DFT results

With r2SCAN+rVV10 shifted to the HSE06 gap, we obtain for SrInPuBr6 (space group P-31c) an ordinary refractive index at 589 nm of 1.89 and a n$_{c}$(589 nm) of 1.86.
With r2SCAN shifted to the HSE06 gap, we obtain for Li$_{2}$Cu$_{2}$IrO$_{6}$ (space group C2/m) a RI at 589 nm (vibration direction 26° from a) of 4.01, a refractive index at 52° from [001] at a wavelength of 589 nm of 2.93 and a refractive index for 589 nm light polarised parallel to the b-axis of 6.12.